Simulation summary

Crystal & Space group & Method & Remark & Alloy formation enthalpy from the Pm parent compounds In4SeS3 and In4TeS3 [meV atom⁻¹] \\
\hline
monoclinic ordered InTe0.125Se0.125S0.75 & Cm, #8 & WC & doubtful: it includes the strain energy of another functional's geometry & 3.135 \\